First-principles data

a free-standing Hf0.5Zr0.5O2 slab (parent phase: non-polar orthorhombic Pbcn, orientation: (001), cation layers: 2) (hkl relative to a 5.0 Å × 5.7 Å × 5.2 Å cell, alternating Hf and Zr cation planes, unpassivated) was studied in r2SCAN+rVV10 (remark: not checked against measurements; the film left that phase as it relaxed, and what it became depends on the search), where its mean bond length of O bound to 2 cations (at the surface) equals 2.03 Å, its mean Bader charge of O bound to 2 cations (at the surface) equals -1.30 e, its mean bond length of O bound to 3 cations (at the surface) equals 2.06 Å and its mean Bader charge of O bound to 3 cations (at the surface) equals -1.30 e.
a freestanding ZrO2 membrane with (110) faces and 6 cation layers, derived from the tetragonal P42/nmc polymorph (Miller indices based on a 3.6 × 3.6 × 5.2 Å unit cell, each surface carrying 1 extra O in peroxide form per 26 Å² cell) was studied in r2SCAN+rVV10 (remark: not checked against measurements; it may have no barrier to the lower form; only metastable), where its mean bond length of O bound to 2 cations (at the surface) equals 2.03 Å, its mean Bader charge of O bound to 2 cations (at the surface) equals -1.23 e, its mean bond length of O bound to 4 cations (at the surface) equals 2.24 Å, its mean Bader charge of O bound to 4 cations (at the surface) equals -1.34 e, its mean bond length of peroxide O bound to 2 cations (at the surface) equals 2.24 Å and its mean Bader charge of peroxide O bound to 2 cations (at the surface) equals -0.69 e.
a freestanding HfO2 membrane with (001) faces and 6 cation layers, derived from the tetragonal P42/nmc polymorph (hkl in the 3.6 × 3.6 × 5.2 Å cell setting, 1×2 surface supercell, pristine surfaces) was studied in r2SCAN+rVV10 (remark: not checked against measurements; it may have no barrier to the lower form; only metastable), where its mean bond length of O bound to 2 cations (at the surface) equals 2.02 Å, its mean Bader charge of O bound to 2 cations (at the surface) equals -1.26 e, its mean bond length of O bound to 4 cations (at the surface) equals 2.24 Å and its mean Bader charge of O bound to 4 cations (at the surface) equals -1.33 e.